First-principles data

[r2SCAN] 4H-carborundum, B_C–B_Si pair, 4H structure, net charge -1, Cs-symmetric geometry: mean distance from B to 3 C neighbours (for the defect's B nearest to C) = 1.702 Å, mean distance from B to 3 Si neighbours (for the defect's B nearest to Si) = 1.930 Å, net spin moment = 1 μB